First-principles data

Within PET-OMAD-S (machine-learned potential), TaVN [P4/nmm] is found to have a lowest optical phonon at the zone centre (negative if imaginary) of 104.0 cm⁻¹.